Calculated properties

compound, space group, case, method, result, expt.
Zr2HfN3, P-3m1, -, DFT (PBEsol), density of states within about 0.2 eV of the Fermi level 0.301 states/eV per atom; shear modulus (Hill average) 164.7 GPa; Young's modulus (Hill average) 411.3 GPa; elastic constant C11 483.2 GPa; elastic constant C12 149.9 GPa; elastic constant C13 187.7 GPa, -
A15 Mo3Ga, Pm-3n, -, r2SCAN meta-GGA, lattice constant a 4.939 Å; density 9.854 g/cm³; mean distance to the nearest neighbour 2.543 Å, a = 4.94 Å (A15)
rock-salt MgS, -, ε_biax = -1% in the (001) plane, RPBE, calculated band gap 2.83 eV, -
Pt2Al3, "P-3m1, no. 164", -, DFT (PBEsol), "density of states within about 0.2 eV of the Fermi level 0.173 states/eV per atom; Drude plasma energy (mean over directions) 5.434 eV; Drude plasma energy (in the basal plane) 5.933 eV; Drude plasma energy (along c) 4.266 eV; resistivity times mean free path, ρλ (mean over directions) 17.11 10⁻¹⁶ Ω m²; resistivity times mean free path, ρλ (in the basal plane) 14.34 10⁻¹⁶ Ω m²", -